DFT results

Within r2SCAN+rVV10, the band of the O-H stretch of weakly hydrogen-bonded OH bonded to Si (2 modes per cell) at the reacting site after the step O-SiMe3* + ZrCl4 → O-ZrCl3* + SiMe3Cl (earlier: SiMe3(NMe2) binds at O-H and loses NMe2 as HNMe2) on (101) surface of α-cristobalite SiO₂ with 4.9 Q³ silanols/nm² (1.6 nm² surface cell) (remark: not checked against measurements; the product may have lower forms) is found to have an infrared intensity (per cell, field normal to the surface) of 81 km/mol.